First-principles data

VASP (HSE06 single points, Freysoldt) gives polar HfO2 with a vacant four-coordinated site next to tin and scandium at a relative chemical potential Δμ(O) of −3 eV a depth of the first electron of 2.74 eV, an optical depth of the first electron of 4.31 eV and a correlation energy U of -0.381 eV.